Calculated properties

We ran HSE06 ΔSCF on r2SCAN geometries on a Ga atom (with a share of the trapped electrons; neighbours O at 1.88 and 1.92 Å; H at 1.84 Å; nearest metal In at 2.62 Å; 1.84 Å from the defect) at an O vacancy holding one H (charge -1; as H on metal; the missing O was bonded to 3 Ga; nearest metals Ga at 1.9 Å, Ga at 2.1 Å, Ga at 2.2 Å, Ga at 3.2 Å and Ga at 3.3 Å) in amorphous InGaO_x (In/Ga = 1/5) (remark: not checked against measurements; a learned potential made the glass; metals trap two of the electrons, and in HSE06 such forms are almost never as stable as charge +1; without the cell's charged background, about 0.2 eV higher per unit of positive charge) and found that its ΔBE(Ga 2p) relative to the Ga mean in the defect-free film is -0.64 eV.
When a Ga atom (neighbours O at 1.81, 1.83, 1.87 and 1.99 Å; nearest metal In at 3.04 Å) in amorphous In-Ga-Zn-O (In:Ga:Zn = 3:2:1) (pristine structure from quench run 3) is calculated with HSE06 ΔSCF on r2SCAN geometries (remark: not checked against measurements; a learned potential made the glass), the ΔBE(Ga 2p) relative to the Ga mean in the defect-free film is 0.31 eV.